1. BaAlBr6 (space group Fm-3m), on the lattice of CaAlBr6: PBEsol density of states within about 0.2 eV of the Fermi level 0.970 states/eV per atom
2. Fe3CoMn2 (space group C2/m): PBEsol (remark: doubtful) density of states within about 0.2 eV of the Fermi level 1.267 states/eV per atom, spin polarisation near the Fermi level 0.79 %, shear modulus (Hill average) 148.2 GPa, Young's modulus (Hill average) 358.5 GPa, largest spin moment on one atom 1.536 μB, Poisson's ratio (Hill average) 0.209
3. LaLuSi2 (space group Amm2): HSE06 density of states within about 0.2 eV of the Fermi level 0.538 states/eV per atom, mean Fermi velocity 4.085 10⁵ m/s, shear modulus (Hill average) 55.42 GPa, Young's modulus (Hill average) 136.2 GPa, Poisson's ratio (Hill average) 0.229, longitudinal speed of sound in a polycrystal 4.865 km/s
4. Sr2Ni3Ag4 (space group Fmmm): PBEsol density of states within about 0.2 eV of the Fermi level 0.487 states/eV per atom
5. Cr3B4 (space group Immm), -2.4% uniaxial strain along [001], other dimensions held: PBEsol density of states within about 0.2 eV of the Fermi level 0.648 states/eV per atom, energy relative to the unstrained cell 9.729 meV/atom, uniaxial stress, positive in tension -16.92 GPa
6. Sc3Ru2Pt (space group P4/mmm): SCAN density of states within about 0.2 eV of the Fermi level 0.437 states/eV per atom
7. CeLi2In (space group P4/mmm), +3% shear strain between [001] and [100]: PBEsol density of states within about 0.2 eV of the Fermi level 1.511 states/eV per atom, mean Fermi velocity 2.071 10⁵ m/s, energy relative to the unstrained cell 1.867 meV/atom, shear stress 0.972 GPa
8. NbWNi2Rh2 (space group Imm2): HSE06 density of states within about 0.2 eV of the Fermi level 0.805 states/eV per atom
9. Ge2CdBi2 (space group I4/mmm): PBEsol+SOC density of states within about 0.2 eV of the Fermi level 0.450 states/eV per atom
10. Pb2TcO4 (space group I4/mmm): OFR2 density of states within about 0.2 eV of the Fermi level 0.301 states/eV per atom
11. MoPtSe3Te (space group Cm), at 1.5 GPa: r²SCAN+rVV10 density of states within about 0.2 eV of the Fermi level 0.649 states/eV per atom
12. TaMoSi2 (space group R-3m): r²SCAN+SOC density of states within about 0.2 eV of the Fermi level 0.820 states/eV per atom, mean Fermi velocity 3.880 10⁵ m/s
13. WTi2Mo2C5 (space group R3m), -3.6% biaxial strain in the (0001) plane: r2SCAN density of states within about 0.2 eV of the Fermi level 0.410 states/eV per atom, energy relative to the unstrained cell 49.83 meV/atom, mean in-plane stress, positive in tension -22.55 GPa
14. Ta5W4Mo (space group P4/mmm), +3% uniaxial strain along [110]: HSE06 density of states within about 0.2 eV of the Fermi level 0.578 states/eV per atom, energy relative to the unstrained cell 8.431 meV/atom, uniaxial stress, positive in tension 5.434 GPa
15. ZrPo (space group P6_3/mmc): LDA density of states within about 0.2 eV of the Fermi level 0.380 states/eV per atom
16. SrAuAs (space group P-6m2): revTPSS density of states within about 0.2 eV of the Fermi level 0.250 states/eV per atom, mean Fermi velocity 3.911 10⁵ m/s